DFT results

1. 4H-SiC in P63mc, B on C's site next to interstitial C, 4H polytype, charge 0, spin 1/2, on the quasi-cubic site of C, about Cs symmetry, nucleus: Si with 3 C at 1.86 to 1.88 Å and 1 B at 1.90 Å, 2.56 Å from the atom with the most spin: r²SCAN on HSE06 geometries (remark: this charge is never the stable one) atomic spin population (Voronoi partitioning) 0.067 electrons
2. monoclinic zirconium(IV) oxide in P2<sub>1</sub>/c, No. 14, (Cl<sub>O</sub> + V<sub>O</sub>) complex, charge -2, spin 1/2, on the O site with 4 Zr at a mean 2.21 Å and the O site with 3 Zr at a mean 2.09 Å, about C1 symmetry, nucleus: Zr with 6 O at 2.06 to 2.26 Å, 3.47 Å from the atom with the most spin: PBEsol on HSE06 geometries atomic spin population (Voronoi partitioning) 0.082 electrons
3. β-Si3N4 in P63/m, P on Si's site next to P on Si's site, charge +1, spin 1/2, about C1 symmetry, nucleus: Si with 4 N at 1.72 to 1.75 Å, 5.99 Å from the atom with the most spin: DD-PBE0 on HSE06 geometries (remark: this charge is never the stable one) atomic spin population (Voronoi partitioning) 0.008 electrons
4. elemental silicon, (B<sub>Si</sub> + Cr<sub>i</sub>) complex, charge 0, spin 5/2, about C3v symmetry, nucleus: Si with 1 B at 2.07 Å and 3 Si at 2.39 Å, 4.31 Å from the atom with the most spin: r²SCAN on HSE06 geometries atomic spin population (Voronoi partitioning) 0.007 electrons